Calculated properties

Q: What does r2SCAN meta-GGA give for Ni on Si's site in diamond cubic Si in Fd-3m (charge -1, 1 unpaired electron) (remark: rough, as its electronic state depends on the k-points; sensitive to a small gap between the defect's levels)?
A: The on-site force constant of Ni (softest direction) is 9.4 eV/Å², the on-site force constant of Ni (intermediate direction) is 11.0 eV/Å² and the on-site force constant of Ni (stiffest direction) is 15.3 eV/Å².